[r2SCAN] Ra2Mg16Ga in No. 160, H in an interstitial position (H_i): binding energy of a single interstitial H atom = 0.30 eV, volume occupied by a single inserted H atom = 0.3 Å^3, ΔM_tot of the cell on adding one H atom = 0.00 μ_B